Simulation summary

[r²SCAN with half a core hole] amorphous multicomponent oxide with In, Ga and Zn cations in a mole ratio of 2:1:3, O atom (neighbours Zn at 1.90 Å (which has 4 O), In at 2.08 Å (5 O), In at 2.15 Å (6 O), In at 2.28 Å (6 O)), pristine, quenched model 3, 1 eV broadening, energies calibrated against the measured ZnO peak (remark: not checked against measurements; a learned potential made the glass): O K-edge absorption cross section at the 1st of 5 peaks = 0.97 Mb, σ_peak (O K-edge, 2nd of 5 peaks) = 1.01 Mb, O K-edge NEXAFS cross section at the 3rd of 5 maxima = 0.78 Mb, oxygen K-edge X-ray absorption cross section at peak 4 of 5 = 0.57 Mb, oxygen K-edge X-ray absorption cross section at peak 5 of 5 = 0.55 Mb
[rev-vdW-DF2] unpassivated (110) face of rutile-structured TiO2, ordered monolayer of the sulfonic acid C10H5F17O3S (R-SO3H → RSO3* + H*, R = 1H,1H,2H,2H-perfluorodecyl, H* on a surface anion), 3.49 × 10¹⁴ molecules/cm², 2 per cell (remark: not checked against measurements; sensitive to the slab's thickness): energy change per molecule on reaction of the gas with the uncoated surface (negative if energy is released) = -2.42 eV, ΔE_rxn per unit area (vs uncoated surface + gas, negative if exothermic) = -8.4 eV/nm²